DFT results

Compound; Symmetry; Case; Theory; Remark; Result
TaNbC; P3m1; +2% uniaxial strain along [1-100]; GGA-PBEsol; -; "density of states N(E) averaged over approximately E_F ± 0.2 eV 0.323 states/eV per atom; average Fermi velocity 3.173 10⁵ m/s; strain energy E_s 5.857 meV atom⁻¹; uniaxial stress σ (positive in tension) 6.887 GPa"
KIn2CP; P4mm; -2.25% biaxial strain in the (110) plane; r²SCAN; doubtful; density of states N(E) averaged over approximately E_F ± 0.2 eV 0.091 states/eV per atom
Ag2Cu2Al; R3m; +3.6% uniaxial strain along [0001], other dimensions held; rSCAN; doubtful: the k-mesh, or the interpolation on it, may be too coarse; density of states N(E) averaged over approximately E_F ± 0.2 eV 0.273 states/eV per atom
Ni2GaAs; Pmc2_1; -; GGA-PBEsol; -; density of states N(E) averaged over approximately E_F ± 0.2 eV 0.378 states/eV per atom
MoSSe; -; isolated sheet, on the lattice of GeSSe; r²SCAN; doubtful; density of states N(E) averaged over approximately E_F ± 0.2 eV 0.377 states/eV per atom
ScTaB2; Pmn2_1; -0.75% uniaxial strain along [010]; AM05; -; density of states N(E) averaged over approximately E_F ± 0.2 eV 0.509 states/eV per atom
ScTiSO6; P312; -; GGA-PBE; -; density of states N(E) averaged over approximately E_F ± 0.2 eV 0.417 states/eV per atom
NiAs-type nickel sulphide; -; +2% biaxial strain in the (0001) plane, other dimensions held; GGA-PBEsol; -; "density of states N(E) averaged over approximately E_F ± 0.2 eV 0.660 states/eV per atom; average Fermi velocity 3.589 10⁵ m/s; strain energy E_s 10.57 meV atom⁻¹; average in-plane stress (tensile positive) 6.563 GPa"
GeInSbSe4; I-4m2; -; GGA-PBE; -; density of states N(E) averaged over approximately E_F ± 0.2 eV 0.216 states/eV per atom
MnCoNi4Al4; P4mm; -; DFT-LDA; -; "density of states N(E) averaged over approximately E_F ± 0.2 eV 0.511 states/eV per atom; spin polarization ratio near the Fermi energy 9.29 %; largest local magnetic moment (spin contribution) 3.052 Bohr magnetons"
TaNbC2; Pmm2; on the lattice of TaNbN2; GGA-PBEsol; -; density of states N(E) averaged over approximately E_F ± 0.2 eV 0.720 states/eV per atom
PtIrSi; F-43m; -; GGA-PBEsol; -; "density of states N(E) averaged over approximately E_F ± 0.2 eV 0.290 states/eV per atom; average Fermi velocity 10.63 10⁵ m/s; Voigt–Reuss–Hill shear modulus 97.97 GPa; aggregate Young's modulus Y (VRH) 261.1 GPa; elastic stiffness c11 484.8 GPa; elastic stiffness c12 147.2 GPa"
BaSrRu2O6; P4/mmm; -; GGA-PBE; -; "density of states N(E) averaged over approximately E_F ± 0.2 eV 0.474 states/eV per atom; spin polarization ratio near the Fermi energy -1.16 %"
HfZrSe2Te2; P2/m; on the lattice of HfPtSe2Te2; r²SCAN; doubtful; density of states N(E) averaged over approximately E_F ± 0.2 eV 0.112 states/eV per atom
GeSiCSn; Pmm2; at 20 GPa; RPBE; -; "density of states N(E) averaged over approximately E_F ± 0.2 eV 0.218 states/eV per atom; average Fermi velocity 9.355 10⁵ m/s"
Ta3Ru2; P4/mmm; at 4.5 GPa; GGA-PBEsol; -; density of states N(E) averaged over approximately E_F ± 0.2 eV 0.945 states/eV per atom
Ta3S5Te; -; isolated sheet, +4% biaxial strain in its plane; GGA-PBE; doubtful; density of states N(E) averaged over approximately E_F ± 0.2 eV 0.360 states/eV per atom
AgV2Sb3; P-4m2; on the lattice of AgHf2Sb3; GGA-PBEsol; doubtful; "density of states N(E) averaged over approximately E_F ± 0.2 eV 0.599 states/eV per atom; spin polarization ratio near the Fermi energy 12.05 %"
ScFeGe; P-62m; on the lattice of ScRuGe; vdW-DF-C09; -; density of states N(E) averaged over approximately E_F ± 0.2 eV 0.605 states/eV per atom
Cd2SSe; R-3m; +1.6% biaxial strain in the (0001) plane; PBE+D3; doubtful: the average over energy may be far from the value at the Fermi level itself, and can even change the other way; density of states N(E) averaged over approximately E_F ± 0.2 eV 0.107 states/eV per atom
NiZnS2; C2/m; -; GGA-PBE; doubtful; density of states N(E) averaged over approximately E_F ± 0.2 eV 0.142 states/eV per atom
Zr3CN; R3c; +2% biaxial strain in the (10-10) plane; GGA-PBEsol; -; density of states N(E) averaged over approximately E_F ± 0.2 eV 0.742 states/eV per atom
MoZn3; Pm-3m; on the lattice of TiZn3; r²SCAN; -; "density of states N(E) averaged over approximately E_F ± 0.2 eV 0.222 states/eV per atom; Voigt–Reuss–Hill shear modulus 77.63 GPa; aggregate Young's modulus Y (VRH) 193.2 GPa; elastic stiffness c11 209.7 GPa; elastic stiffness c12 84.26 GPa; elastic stiffness c44 89.55 GPa"
Fe3NiO4; Pmmm; -1% biaxial strain in the (001) plane; GGA-PBEsol; doubtful; "density of states N(E) averaged over approximately E_F ± 0.2 eV 0.774 states/eV per atom; spin polarization ratio near the Fermi energy -75.94 %; strain energy E_s 1.076 meV atom⁻¹"